DFT results

| crystal | method | remark | valence band discontinuity ΔE_v (positive if higher in the film) [eV] | conduction band discontinuity ΔE_c (positive if higher in the film) [eV] |
|---|---|---|---|---|
| Pnma YScO3(110) on P63mc BeO(0001)A | r²SCAN+rVV10 with HSE06 band edges | - | 0.53 | -2.77 |
| YCrO₃(001)/trigonal Si₃N₄(10-10) interface | r²SCAN+rVV10 with HSE06 band edges | - | -1.06 | -2.77 |
| TiPtSn(110)/Te(10-10) interface | r²SCAN+rVV10 with HSE06 band edges | - | -0.31 | 0.49 |
| AlInAs₂(112) [zincblende (110)]/AlInP₂(112) [zincblende (110)] interface, fit 2 | r²SCAN+rVV10 with HSE06 band edges | not checked against measurements | 0.56 | -0.23 |
| Mg₂GeO₄(111)/SrZnO₂(001) interface | r²SCAN+rVV10 with HSE06 band edges | - | -1.42 | -0.03 |
| P-3m1 La2O2Se(01-11) on P-4m2 AlInP2(001) [zincblende (100)] | r²SCAN+rVV10 with HSE06 band edges | - | -0.73 | 0.34 |
| ZnWO₄(110)/InBO₃(10-14) interface | r²SCAN+rVV10 with HSE06 band edges | - | 0.71 | 0.29 |
| CuNbO₃(021)/NaMgAs(101) interface | r²SCAN+rVV10 with HSE06 band edges | - | -1.64 | -1.16 |